| compound | space group | case | functional | remark | result |
|---|---|---|---|---|---|
| tetragonal Y2AgGa | P4/mmm | - | DFT-PBEsol | - | mean atomic volume 22 A^3/atom |
| AlB2-type scandium diboride | - | -1.5% uniaxial strain along [1-100] | optB86b-vdW | - | softest optical mode frequency at q = 0 (negative if unstable) 419.5 1/cm |
| tetragonal SrCaSn2O6 | P4/mmm | - | SevenNet-l3i5+D3(BJ) (machine-learned potential) | without LO-TO splitting | highest Γ-point phonon frequency 787 1/cm |
| tetragonal Si2GeSn | P-4m2 | -2% uniaxial strain along [001] | GW (G₀W₀@PBE) | - | theoretical electronic band gap 0.5 eV |